compound & space group & theory & calculated electronic band gap [eV] \\
\hline
AlAsO3 & R-3 & HSE06 hybrid DFT & 5.11 \\